Computed values

When Sb substituting for Ge (SbGe) in Ge1 O8 Ti1 Zr2 in I-4 (1 in 4) is calculated with HSE, the computed largest spacing between adjacent energy levels near the Fermi level is 3.145 eV, the computed electronic gap between occupied and empty levels is 1.137 eV, the net magnetic moment of the simulation cell (spin only) is 1 Bohr magnetons and the largest local magnetic moment (spin contribution) is 0.180 Bohr magnetons.
We ran HISS on Au substituting for Ag in La2PdAgGe2 in P-6m2 (25% Au) (remark: doubtful) and found that its electronic DOS in a window of about ±0.4 eV centered on the Fermi energy is 0.358 states/eV per atom.
We ran PBEsol+DMFT on Mg substituting for Ir in Cr3Ir in Pm-3n (25% Mg) and found that its largest local d moment surviving at long times in the paramagnet is 0.386 Bohr magnetons and its maximum equal-time d-shell moment is 2.077 Bohr magnetons.
When a neutral Ta self-interstitial (Ta_{i}) in K3 O9 Pb1 Ta2 in P-3m1 (30-atom cell) is calculated with GGA-PBEsol, the electronic DOS in a window of about ±0.4 eV centered on the Fermi energy is 0.081 states/eV per atom.
When ordered ScHf1.5Zr1.5N4 in Fmmm is calculated with LAK (remark: doubtful: it includes the strain energy of another functional's geometry), the formation energy per atom is -1.92 eV/atom.
When CoNi2Al2 in R-3m is calculated with r²SCAN, the length of lattice vector a is 2.639 Å, the c-axis length is 29.41 Å, the density is 6.464 g/cm3, the mean nearest-neighbor separation is 2.466 Å and the minimum interatomic distance is 2.456 Å.
When Al1 S8 Ta4 in F-43m is calculated with GGA-PBEsol, the electronic DOS in a window of about ±0.4 eV centered on the Fermi energy is 0.428 states/eV per atom.
When a sheet of As2Se3 in P-3m1 (1 layer) is calculated with GLLB-SC, the computed lowest direct bandgap is 1.593 eV. When bulk As2Se3 (phase not stated) is measured, the smallest direct gap is 2.0 eV (single crystal, 300 K, optical absorption).
When a sheet of TiSnTaS6 in Cm (1 layer) is calculated with HSE06+D3(BJ), the electronic DOS in a window of about ±0.2 eV centered on the Fermi energy is 0.206 states/eV per atom.
We ran r²SCAN on As substituting for W (AsW) in O4 W1 Zn1 in P2/c (1 in 4) (remark: doubtful) and found that its substitution energy E_sub is 6.43 eV.
When a neutral vacancy on the Al sublattice (VAl) in Al2 Cu1 Se4 in P-42m (28-atom cell, from the pure elements) is calculated with DFT-LDA, the E_f is 3.35 eV.
We ran PET-OMAD-S (machine-learned potential) on KHg2AlS4 in I222 (remark: without LO-TO splitting) and found that its top zone-centre optical mode is 425 cm-1.
When a neutral vacancy on the Sn sublattice (VSn) (4-fold site) in Au1 In3 S8 Sn2 in R3m (28-atom cell) is calculated with TM, the electronic DOS in a window of about ±0.4 eV centered on the Fermi energy is 0.245 states/eV per atom.
We ran HSE on Ga5 N2 P3 in Imm2 and found that its computed bandgap energy is 0.83 eV.
We ran GGA-PBEsol on Si substituting for In (SiIn) in In2 Pt1 in Fm-3m (1 in 16) and found that its substitution energy E_sub is 0.27 eV.
We ran r²SCAN on Si substituting for C (site 3 of 3) in Ti8C5 in R-3m (1 in 10) (remark: doubtful: the average over energy may be far from the value at the Fermi level itself, and can even change the other way) and found that its electronic DOS in a window of about ±0.4 eV centered on the Fermi energy is 0.501 states/eV per atom.